## SbAlO₃ (R3m, no. 160)
MACE-MPA-0 (machine-learned potential) results
volume: 12.1 Å^3/atom

## Ba2LaRuO6 (R-3)
r2SCAN0 results
calculated VBM–CBM gap: 3.56 eV

## CrFe₆Ge₆ (P6/mmm, no. 191)
PBEsol+DMFT results
calculated VBM–CBM gap: 0.00 eV

## MgSc₅Ni₃Au₃ (Imm2, no. 44)
r²SCAN results
density: 8.093 g cm⁻³
average nearest-neighbor distance: 2.752 angstrom
cell parameter a: 4.603 angstrom
unit-cell edge length b: 13.88 angstrom
unit-cell parameter c: 6.526 angstrom
average distance from the Au site to its 14 nearest neighbors: 3.015 angstrom

## Hg4SSe3 (C2/m)
r²SCAN results
density of states within about 0.2 eV of the Fermi energy: 0.460 states/eV per atom

## SnCd₄Se₄Te (R3m, no. 160), +1.6% isotropic strain within the (0001) plane
r²SCAN results
volume: 25.2 Å^3/atom

## BeCuGaSe₃ (Cc, no. 9)
PET-OMat-S+D3(BJ) (machine-learned potential) results
formation energy per atom: -0.52 eV/atom

## ScRhSnAl4 (P4/mmm), +1% biaxial strain in the (100) plane
rev-vdW-DF2 results
density of states within about 0.2 eV of the Fermi energy: 0.357 states/eV per atom

## Ba₂ScSnO₆ (P4/mmm, no. 123), P4/mmm ordering, 33% unlike pairs
r²SCAN results
density of states within about 0.4 eV of the Fermi energy: 0.717 states/eV per atom
E − E(Fm3̄m ordering): 19.85 meV/atom

## ordered Sc₃As₂Te₀.₅S₀.₅ (C2/m, no. 12)
HSEsol results
density of states within about 0.4 eV of the Fermi energy: 0.282 states/eV per atom

## RbZn₂Br₅ (C2, no. 5), at the lattice parameters of RbZn₂I₅
r2SCAN+D3(BJ) results
calculated lowest direct bandgap: 4.038 eV

## Cu2In (I4/mmm)
MS-B86bl results
remark: doubtful: it includes the strain energy of another functional's geometry
formation energy per atom: 0.02 eV/atom
lab value: Cu2In (η, P63/mmc): formation enthalpy = -24 kJ/mol

## Ta₃Mo₄ (R3m, no. 160)
rSCAN results
density of states within about 0.2 eV of the Fermi energy: 0.503 states/eV per atom

## Pb₃Cd₃SSe₅ (P3m1, no. 156)
r²SCAN results
hole conductivity effective mass (directional harmonic mean): 0.482 m0

## SrBa2As2 (P-3m1)
HSE results
calculated VBM–CBM gap: 0.98 eV

## SiCl4 (C2/c)
rev-vdW-DF2 results
absorption edge at α = 10 μm⁻¹: 5.906 eV
reflectance at 589 nm: 8.172 %
real part of the complex refractive index at 589 nm: 1.801
optical constant k at λ = 589 nm: 0.000
real part of the complex refractive index at 193 nm: 2.374
optical constant k at λ = 193 nm: 0.232